Computed values

DFT (r2SCAN) run on SrLaMg2Co (space group P4/mmm) finished: n(La 5d) per atom summed over filled states = 3.1, DOS-weighted average of E − EF over occupied La 5d states = -1.58 eV, n(La 4f) per atom summed over filled states = 0.2, DOS-weighted average of E − EF over occupied La 4f states = -1.03 eV, n(Co 3d) per atom summed over filled states = 8.0, DOS-weighted average of E − EF over occupied Co 3d states = -1.72 eV
DFT (r2SCAN) run on Rh3Ga2Al (space group P4/mmm) finished: n(Al 3p) per atom summed over filled states = 2.0, DOS-weighted average of E − EF over occupied Al 3p states = -4.94 eV
DFT (r2SCAN) run on TiMnGa2 (space group P4/mmm) finished: n(Ti 3d) per atom summed over filled states = 3.0, DOS-weighted average of E − EF over occupied Ti 3d states = -1.55 eV, n(Mn 3d) per atom summed over filled states = 5.7, DOS-weighted average of E − EF over occupied Mn 3d states = -2.62 eV, n(Ga 4s) per atom summed over filled states = 1.1, DOS-weighted average of E − EF over occupied Ga 4s states = -7.18 eV
r²SCAN+U run on wilhelmkleinite (ZnFe2(AsO4)2(OH)2) finished: n(As 4s) per atom summed over filled states = 0.5, VBM-referenced center of mass of the occupied As 4s partial DOS = -8.73 eV, n(As 4p) per atom summed over filled states = 1.1, VBM-referenced center of mass of the occupied As 4p partial DOS = -4.69 eV, n(O 2p) per atom summed over filled states = 5.1, VBM-referenced center of mass of the occupied O 2p partial DOS = -2.63 eV
r²SCAN+rVV10 run on CuN3 (space group I41/amd) finished: n(Cu 3d) per atom summed over filled states = 9.7, VBM-referenced center of mass of the occupied Cu 3d partial DOS = -1.83 eV, n(N 2p) per atom summed over filled states = 3.3, VBM-referenced center of mass of the occupied N 2p partial DOS = -7.03 eV
DFT (r2SCAN) run on TlCuMnTeSe2 (space group P2_1/m) finished: n(Tl 6s) per atom summed over filled states = 1.9, DOS-weighted average of E − EF over occupied Tl 6s states = -5.11 eV, n(Tl 6p) per atom summed over filled states = 1.0, n(Cu 3d) per atom summed over filled states = 9.7, DOS-weighted average of E − EF over occupied Cu 3d states = -2.50 eV, n(Mn 3d) per atom summed over filled states = 5.4
r²SCAN+rVV10 run on TlIrO3 (space group R-3) finished: n(O 2p) per atom summed over filled states = 4.8, DOS-weighted average of E − EF over occupied O 2p states = -4.55 eV
DFT (r2SCAN) run on Ba2Zn3As2O2 (space group I4/mmm) finished: n(As 4p) per atom summed over filled states = 4.7, VBM-referenced center of mass of the occupied As 4p partial DOS = -2.43 eV, n(O 2p) per atom summed over filled states = 5.3, VBM-referenced center of mass of the occupied O 2p partial DOS = -3.01 eV
DFT (r2SCAN) run on ZnGaON (space group P1) finished: n(Zn 3d) per atom summed over filled states = 9.9, DOS-weighted average of E − EF over occupied Zn 3d states = -6.36 eV, n(Ga 4s) per atom summed over filled states = 0.7, DOS-weighted average of E − EF over occupied Ga 4s states = -7.84 eV, n(Ga 4p) per atom summed over filled states = 0.9, DOS-weighted average of E − EF over occupied Ga 4p states = -5.31 eV
DFT (r2SCAN) run on SrAl4S7 (space group Pmn2_1) finished: n(Al 3p) per atom summed over filled states = 1.6, n(S 3p) per atom summed over filled states = 4.9, VBM-referenced center of mass of the occupied S 3p partial DOS = -1.88 eV
DFT (r2SCAN) run on ZrVSi (space group P4/nmm) finished: n(Zr 4d) per atom summed over filled states = 3.2, DOS-weighted average of E − EF over occupied Zr 4d states = -1.88 eV, n(V 3d) per atom summed over filled states = 4.0, DOS-weighted average of E − EF over occupied V 3d states = -1.58 eV, n(Si 3p) per atom summed over filled states = 3.1, DOS-weighted average of E − EF over occupied Si 3p states = -2.95 eV
DFT (r2SCAN) run on MoCoNi4 (space group C2/m) finished: n(Mo 4d) per atom summed over filled states = 5.5, DOS-weighted average of E − EF over occupied Mo 4d states = -3.39 eV, n(Co 3d) per atom summed over filled states = 7.7, DOS-weighted average of E − EF over occupied Co 3d states = -2.96 eV, n(Ni 3d) per atom summed over filled states = 8.8, DOS-weighted average of E − EF over occupied Ni 3d states = -2.27 eV
DFT (r2SCAN) run on Mg3CoAl3Ge2 (space group P-62m) finished: n(Co 3d) per atom summed over filled states = 8.2, DOS-weighted average of E − EF over occupied Co 3d states = -1.47 eV, n(Al 3p) per atom summed over filled states = 2.4, DOS-weighted average of E − EF over occupied Al 3p states = -3.76 eV, n(Ge 4s) per atom summed over filled states = 1.5, DOS-weighted average of E − EF over occupied Ge 4s states = -8.56 eV
DFT (r2SCAN) run on lanthanum magnesium titanate (space group R-3) finished: n(La 5d) per atom summed over filled states = 1.1, VBM-referenced center of mass of the occupied La 5d partial DOS = -2.47 eV, n(La 4f) per atom summed over filled states = 0.2, VBM-referenced center of mass of the occupied La 4f partial DOS = -1.55 eV, n(Ti 3d) per atom summed over filled states = 1.9, VBM-referenced center of mass of the occupied Ti 3d partial DOS = -2.96 eV
r²SCAN+rVV10 run on RbCdSnBr5 (space group C2/c) finished: n(Sn 5p) per atom summed over filled states = 1.4, n(Br 4p) per atom summed over filled states = 5.5, VBM-referenced center of mass of the occupied Br 4p partial DOS = -2.46 eV
DFT (r2SCAN) run on Ni6SnGe (space group P4/mmm) finished: n(Ge 4s) per atom summed over filled states = 1.5, DOS-weighted average of E − EF over occupied Ge 4s states = -9.75 eV, n(Ge 4p) per atom summed over filled states = 3.0, DOS-weighted average of E − EF over occupied Ge 4p states = -4.89 eV